{"compound": "C6H22Br4N2Sn", "space_group": "P-1", "system": "at 2 GPa", "method": "r2SCAN+D3(BJ)", "lattice parameter a [Å]": 6.473, "b-axis length [Å]": 7.350, "c-axis lattice parameter [Å]": 7.947, "D_calc [g/cc]": 2.618, "average nearest-neighbor distance [Å]": 1.240, "d_min(N–first shell) [Å]": 1.033}
{"compound": "Al2MgTe4", "space_group": "Ama2", "method": "DFT (LDA)", "reciprocal of the direction-averaged inverse hole effective mass [m0]": 0.615}
{"compound": "AsSb", "space_group": "Fm-3m", "method": "rev-vdW-DF2", "energy difference ΔE with respect to the C2/m phase [meV atom⁻¹]": 31.59}
{"compound": "C18H12", "space_group": "C2/c", "method": "HSE06+D3", "d_min(C–first shell) [Å]": 1.080, "maximum first-shell bond length around carbon [Å]": 1.443}
{"compound": "Ga5P2AsSb2", "space_group": "I-4m2", "method": "DFT-PBEsol", "median photon energy hν for optical transitions [eV]": 3.489}
{"compound": "CaCuSe4Zn2", "space_group": "I-42m", "method": "DFT-PBEsol", "volume [Å3/atom]": 24.4}
{"compound": "BCo6Sn2", "space_group": "P-62m", "system": "constrained to the Co6BGe2 lattice", "method": "PBEsol+DMFT", "largest lasting magnetic moment of any d shell in the paramagnetic regime [μB]": 0.396, "maximum equal-time d-shell moment [μB]": 1.432, "quasiparticle mass enhancement factor m*/m_b": 1.677}
{"compound": "Bi4Cd2PbSi", "space_group": "I-42m", "method": "DFT-r2SCAN", "volume [Å3/atom]": 36.7}
{"compound": "LuSi2Zr", "space_group": "Amm2", "system": "constrained to the YLuSi2 lattice", "method": "r2SCAN+D3(BJ)", "electronic DOS in a window of about ±0.2 eV centered on the Fermi energy [states/eV per atom]": 0.446, "⟨v_F⟩ [10⁵ m/s]": 3.998}
{"compound": "AsGeMgSb", "space_group": "Ama2", "system": "C2 chemical order, 58% hetero-pairs", "method": "MACE-MPA-0 (machine-learned potential)", "polycrystalline transverse sound velocity [km/s]": 1.537, "Debye temperature (elastic) [K]": 168.5}
{"compound": "O (oxygen)", "space_group": "I4/mmm", "system": "P = 4 GPa, initial symmetry Fmmm", "method": "DFT (LDA)", "remark": "doubtful: the cell's symmetry or starting geometry may have kept it from a lower structure", "electronic DOS in a window of about ±0.2 eV centered on the Fermi energy [states/eV per atom]": 0.363, "⟨v_F⟩ [10⁵ m/s]": 5.890}
{"compound": "NaCa2GaO4", "space_group": "I-42m", "method": "MACE-MPA-0 (machine-learned potential)", "remark": "doubtful: it relaxed to a cell whose proportions differ from the given one's by over 8%; without LO-TO splitting", "highest optical phonon frequency at Γ [cm⁻¹]": 568}
{"compound": "C6H7FO3", "space_group": "P1", "method": "HSE06+D3", "average electron effective mass [m0]": 1.49}
{"compound": "CaI2 (calcium iodide)", "space_group": "Pnma", "measured": "CaI2 (P-3m1): band gap = 6.0 eV", "method": "DFT-HSE06", "calculated bandgap energy [eV]": 4.82}
{"compound": "C2CaFe2", "space_group": "I4/mmm", "system": "at 2 GPa", "method": "DFT-PBEsol", "volume [Å3/atom]": 11.4}
{"compound": "LiSbO3 (lithium antimonate)", "space_group": "R-3c", "method": "HSE06+BSE", "RI at 589 nm (incl. excitons)": 2.047}
{"compound": "SrCaRh2O6", "space_group": "C2/m", "method": "DFT-PBEsol", "remark": "doubtful", "volume [Å3/atom]": 11.4}
{"compound": "AlAs6Be2GaSi2", "space_group": "P1", "method": "DFT-PBEsol", "volume [Å3/atom]": 20.1}
{"compound": "Al7P4Sb3", "space_group": "R3", "system": "(11-20)-plane biaxial strain: -2%", "method": "DFT-PBEsol", "volume [Å3/atom]": 23.2}
{"compound": "C13H6Cl2N3O2", "space_group": "P21/c", "system": "under biaxial strain of -4.5% in the (001) plane, other dimensions fixed", "method": "N12-SX", "calculated min. direct gap [eV]": 1.238}
{"compound": "Lu3Pb7", "space_group": "Cmmm", "method": "DFT-PBEsol", "lowest zone-center optical phonon frequency (negative if imaginary) [cm⁻¹]": 26.92}
{"compound": "Ba3ZrTi2O9", "space_group": "Amm2", "method": "DFT-HSE06", "calculated min. direct gap [eV]": 3.689}
{"compound": "AgAuCs2S2", "space_group": "Ama2", "method": "DFT-PBEsol", "polycrystalline transverse sound velocity [km/s]": 1.726, "Debye temperature (elastic) [K]": 188.7}
{"compound": "C6H4BrNO", "space_group": "P21", "system": "at 2 GPa", "method": "r2SCAN+D3(BJ)", "calculated bandgap energy [eV]": 1.07}
{"compound": "Au4Si", "space_group": "I4/m", "method": "DFT-r2SCAN", "D_calc [g/cc]": 15.70, "average nearest-neighbor distance [Å]": 2.568, "lattice parameter a [Å]": 6.152, "c-axis lattice parameter [Å]": 4.559, "Si-site bond length averaged over the 12 nearest neighbours [Å]": 2.904}
{"compound": "CoCu5Ni2", "space_group": "C2/m", "method": "DFT-PBEsol", "electronic DOS in a window of about ±0.2 eV centered on the Fermi energy [states/eV per atom]": 0.998, "spin polarization near the Fermi level [%]": -63.99, "largest local magnetic moment (spin contribution) [μB]": 1.611}
{"compound": "Ni2ZrSnO6", "space_group": "R3", "system": "no spin", "method": "SCAN", "remark": "doubtful: it includes the strain energy of another functional's geometry", "total energy minus that of the run with ferromagnetic starting moments [meV per Ni atom]": 1504}
{"compound": "A15 SnV3", "method": "DFT-r2SCAN", "lowest zone-center optical phonon frequency (negative if imaginary) [cm⁻¹]": 94.20}
{"compound": "CoLa2MgO6", "space_group": "R-3", "method": "DFT-PBEsol", "net magnetic moment μ [μB/atom]": 0.10}
{"compound": "GePd2Si", "space_group": "P21", "system": "constrained to the Ni2GeSi lattice", "method": "LAK", "electronic DOS in a window of about ±0.2 eV centered on the Fermi energy [states/eV per atom]": 0.253}
{"compound": "AsBe2P3Si2", "space_group": "Pm", "system": "P1 chemical order, 50% hetero-pairs", "method": "PBEsol+D3(BJ)", "calculated bandgap energy [eV]": 0.00}
{"compound": "tetragonal CHN", "space_group": "I4mm", "system": "at 1 GPa", "method": "r2SCAN+D3(BJ)", "remark": "without LO-TO splitting", "highest optical phonon frequency at Γ [cm⁻¹]": 3196}